Calculated properties

sodium molybdate (#141), W atom occupying a Mo lattice site, 1 of 4 replaced by r2SCAN (remark: doubtful) -> energy of substitution -0.45 eV
B2 cesium chloride(1 1 0) surface, slab thickness = 11.5 Å by PBE+D3(BJ) -> conduction band minimum below the vacuum level 0.96 eV
C15 Mo<sub>2</sub>Zr, vanadium atom occupying a Mo lattice site, 1 of 16 replaced by PBEsol -> DOS within ~0.4 eV of E<sub>F</sub> 0.647 states/eV per atom
Cd<sub>2</sub>Se<sub>3</sub>TeZn<sub>2</sub> (#160) by r2SCAN (remark: doubtful: it includes the strain energy of another functional's geometry) -> ΔE<sub>mix</sub> vs. R3m CdZnTe<sub>2</sub> and R3m CdZnSe<sub>2</sub> 34.88 meV/atom